TiNbMoCu (space group F-43m), +1% biaxial strain in (001), no Poisson relaxation
functional: PET-MAD-S 1.6 (machine-learned potential)
remark: without LO-TO splitting
highest Γ-point phonon frequency: 231 cm⁻¹

TaV2SiC4 (space group P3m1), -2% biaxial strain in the (10-10) plane
functional: r2SCAN+SOC
density of states within about 0.2 eV of the Fermi energy: 0.565 states/eV per atom
strain energy: 11.44 meV/atom
average in-plane stress (σxx + σyy)/2 (tensile > 0): -7.940 GPa

AgAlCl3Br (space group P1), at the lattice parameters of AgGaCl3Br
functional: r2SCAN
low-frequency dielectric constant: 5

LiZrRuAs (space group F-43m)
functional: r2SCAN
orientation-averaged phonon thermal conductivity at 300 K: 14.30 W/(m·K)
κl,avg (300 K, no isotope scattering): 15.14 W/(m·K)

Ba2O8I3Br (space group C2)
functional: SOGGA
remark: doubtful: it includes the strain energy of another functional's geometry
energy of mixing ΔE_mix (reference states: BaO4Br2 and BaO4I2, both in space group Ccce): 0.848 meV/atom

B1 BaTe
functional: PBEsol
orientation-averaged phonon thermal conductivity at 300 K: 8.149 W/(m·K)
κl,avg (300 K, no isotope scattering): 8.383 W/(m·K)

Mg3MoN4 (space group Pmn21)
functional: r2SCAN
lowest optical phonon frequency at Γ (imaginary shown as negative): 150.1 cm⁻¹

In3Al5P6Bi2 (space group R3m)
functional: PET-MAD-S 1.6 (machine-learned potential)
remark: without LO-TO splitting
highest Γ-point phonon frequency: 458 cm⁻¹

Cd2Mg3S3Se2 (space group R3m)
functional: Hartree-Fock
lowest optical phonon frequency at Γ (imaginary shown as negative): 32.52 cm⁻¹

YInSc2Te2 (space group P4mm), +1.6% biaxial strain in the (001) plane, other dimensions held
functional: PET-OMat-S (machine-learned potential)
remark: without LO-TO splitting
highest Γ-point phonon frequency: 232 cm⁻¹

Sr2GeO4 (space group P21/m)
functional: AM05
calculated lowest direct band-gap energy E_dir: 3.579 eV

BaZn4GeSi2 (space group P4/mmm)
functional: optB88-vdW
V/N: 20 Å3/atom

CuAlTe2 (space group I-42d)
functional: r2SCAN
V/N: 27 Å3/atom

Hf2ZrWN4 (space group Pmm2)
functional: LDA
remark: doubtful: it includes the strain energy of another functional's geometry
formation energy: -1.7 eV/atom

ErFe2Si2 (space group I4/mmm)
functional: PBEsol
calculated band gap: 0.0 eV

PtAlGe (space group F-43m)
functional: HSE06
calculated band gap: 0.0 eV

FeIr2Rh (space group I-4m2), at 6 gigapascals
functional: mBEEF
total magnetic moment per atom: 0.9 μB/atom

CdMg4SSe4 (space group I-4m2)
functional: PBEsol
remark: without LO-TO splitting
highest Γ-point phonon frequency: 347 cm⁻¹

Pd3In (space group Pm-3m)
functional: PBEsol
intrinsic resistivity at 300 K: 11 μΩ-cm

HfTi2V6Mn3 (space group Immm)
functional: BEEF-vdW
density of states within about 0.4 eV of the Fermi energy: 1.055 states/eV per atom

LiSrZnF6 (space group P312), +1.5% biaxial strain in the (0001) plane, other dimensions held
functional: r2SCAN
average nearest-neighbor distance ⟨dNN⟩: 2.010 angstrom
shortest Li nearest-neighbour distance: 2.022 angstrom
longest Li bond length in the first coordination shell: 2.022 angstrom

TaCoRh (space group C2/m), -0.5% biaxial strain in the (001) plane
functional: BEEF-vdW
V/N: 14 Å3/atom

Al3GaO4 (space group P1)
functional: PBEsol
polycrystalline longitudinal elastic wave velocity vl: 7.130 km/s
shear sound speed (polycrystalline): 3.713 km/s
Debye characteristic temperature from elastic data: 502.9 K

AlSbO4 (space group P3121)
functional: r2SCAN+D4
lowest optical phonon frequency at Γ (imaginary shown as negative): 29.82 cm⁻¹
orientationally averaged electronic relative permittivity εr,∞: 2.854
long-wavelength refractive index n∞ averaged over polarisation directions: 1.689
extraordinary minus ordinary refractive index: 0.020